Compound; Symmetry; Theory; Absorption cross section per unit volume of a small sphere in water from 400 to 700 nm [μm²/μm³]; Absorption cross section per unit volume of a small sphere in water from 700 to 1350 nm [μm²/μm³]
Sr₅Ga₂Sn₅; C2/m, monoclinic; r2SCAN; 18; 7.7
Au2MnAl; Fm-3m; r2SCAN; 23; 3.4